DFT results

Task: estimate the AM05 result for a (010) slab of alumotantite (TaAlO₄) (16.9 Å slab).
Answer: calculated direct band gap 3.189 eV

Task: estimate the SevenNet-0 (machine-learned potential) result for Sr4Zr2SnPbO12 (P4/m).
Answer: mean atomic volume 14.5 Å³ per atom

Task: estimate the DFT-PBEsol result for a Sc_Nb center in hexagonal CuNb (P6₃/mmc, No. 194) (1 of 16 replaced).
Answer: energy of substitution -1.06 eV

Task: estimate the DFT-PBEsol result for an In_Ni center in hexagonal NiSe (P6₃/mmc, No. 194) (1 of 16 replaced).
Answer: density of states within about 0.4 eV of the Fermi energy 0.643 states/eV per atom

Q: What does PBE+D3(BJ) give for an atomically thin sheet of monoclinic Zr₂Se₃S (Cm, No. 8) (thickness of 2 layers)?
A: The mean NN distance is 2.620 Å, the vertical distance between the top and bottom atoms is 9.245 Å and the mean interlayer spacing ⟨d⟩ is 6.003 Å.

Task: estimate the DFT-PBEsol result for rhombohedral AlScBaB₂O₇ (R3, No. 146).
Answer: calculated Eg 4.58 eV

Q: What does DFT-PBE give for an atomically thin sheet of Fe₃InO₄Cl₄ (remark: not the ground state)?
A: The mean NN distance is 2.134 Å, the vertical distance between the top and bottom atoms is 5.423 Å, the a is 3.793 Å, the length of lattice vector b is 6.889 Å and the average bond length from Fe to its 4 closest atoms is 2.052 Å.

Q: What does DFT-PBE give for a (001) slab of rutile (TiO₂) (7.4 Å slab)?
A: The E_surf is 1.57 J m-2.
In experiments on TiO2 (rutile, P42/mnm), the mean surface energy is 2.2 J/m² (anhydrous surface).

Q: What does DFT (LDA) give for the alpha-GeTe(112̄0) surface (R3m, No. 160) (16.9 Å slab)?
A: The ionization energy is 5.03 eV.

Q: What does DFT-PBE give for a neutral Hᵢ center in tetragonal PtCu (P4/mmm, No. 123) (supercell size: 24 atoms)?
A: The maximum change in position of a host atom is 0.139 Å.

Q: What does WC give for a film with its surfaces parallel to the (110) planes of GaMn (roughly 9 Å in thickness, corresponding to a {100} face of the cubic parent)?
A: The magnetization M is 1.18 Bohr magnetons per atom.

Task: estimate the HSE06@PBE result for a neutral Se_S center in hexagonal W₂SSe₃ (P6̄m2, No. 187) (supercell size: 36 atoms).
Answer: calculated width of the largest electronic gap close to EF 1.069 eV and calculated energy separation between the highest filled and lowest empty states 1.069 eV

Q: What does rev-vdW-DF2 give for vanadium incorporated on the tantalum sublattice in rhombohedral TaTiC₂ (R3̄m, No. 166) (1 of 7 replaced)?
A: The density of states within about 0.4 eV of the Fermi energy is 0.317 states/eV per atom.

Q: What does DFT-PBEsol give for the monoclinic B₂NAs(010) surface (Cm, No. 8) (8.4 Å slab) (remark: doubtful: it includes the strain energy of another functional's geometry)?
A: The E_surf is -0.26 J m-2.

Task: estimate the DFT-r2SCAN result for the B1 RbCl(001) surface (13.4 Å slab).
Answer: mean NN distance 3.281 Å, extent of the slab's atomic coordinates along the surface normal 9.882 Å and shortest interatomic distance 3.274 Å

Task: estimate the DFT (LDA) result for Au3Zn (P-6m2).
Answer: calculated Eg 0.00 eV